According to HSE, a Te atom occupying a P lattice site (site 1 of 2) in Al5P2As2Sb in Cm (1 in 10) (remark: doubtful: it includes the strain energy of another functional's geometry) has a substitution energy of 1.50 eV.

At the HSEsol level, the (100) surface of CaBe2Ge2-type Pd2SrSb2 (9.3 Å film) shows a density of states N(E) averaged over approximately E_F ± 0.2 eV of 0.354 states/eV per atom.

According to PBEsol+DMFT, Cu2Ni2Co in I4mm has a maximum long-time d-shell magnetic moment in the paramagnetic phase of 1.159 μ_B, a highest instantaneous on-site magnetic moment of the d electrons of 1.701 μ_B and a mass enhancement m*/m of 2.603.

According to TASK, the (100) surface of ScBaP in P4/nmm (10.5 Å film) has a work function Φ of 2.65 eV.

According to MS-B86bl, a neutral vanadium vacancy defect in AlV2N in P63/mmc (32-atom cell) has a density of states N(E) averaged over approximately E_F ± 0.4 eV of 0.610 states/eV per atom.

According to r²SCAN, a Pb atom occupying an In lattice site (site 1 of 2) in InScYN3 in C2 (1 in 6) has a substitution energy of 2.38 eV.

According to r²SCAN, the (001) surface of TiBaS4 in C2/c (11.1 Å film) has an IP of 5.45 eV.

At the GGA-PBEsol level, the (100) surface of PdRuGeSi in Pmn21 (9.4 Å film) shows a γ_surf of 1.86 J m⁻².